| formula | system | method | remark | change in slab spin moment due to the molecular overlayer (ferromagnetic state) [μB per molecule] |
|---|---|---|---|---|
| bare Ni(111) | ordered monolayer of the phosphonic acid C18H39O3P (R-PO(OH)2 → RPO3H* + ½ H2, R = octadecyl), 3.85 molecules per nm², 1 per cell | optB88-vdW on rev-vdW-DF2 geometries | not checked against measurements; uncertain by about 0.2 μB | 0.1 |
| bare Co(0001) substrate | ordered monolayer of the phosphonic acid C7H9O3P (R-PO(OH)2 → RPO3H* + ½ H2, R = benzyl), 3.17 molecules per nm², 1 per cell | r²SCAN+rVV10 on rev-vdW-DF2 geometries | not checked against measurements; uncertain by about 0.2 μB | 0.5 |